Computed values

Q: What does PBEsol on r2SCAN geometries give for Ag dissolved in hexagonal Ru (P6_3/mmc, hexagonal) (remark: the same calculation in r2SCAN missed its lab check on differences between solutes)?
A: The equilibrium activation energy of diffusion by vacancies, from its most stable site is 5.01 eV.

Q: What does optB86b-vdW on r2SCAN geometries give for Ag dissolved in cubic W (Im-3m, cubic) (remark: the same calculation in r2SCAN missed its lab check on differences between solutes)?
A: The equilibrium activation energy of diffusion by vacancies, from its most stable site is 4.48 eV.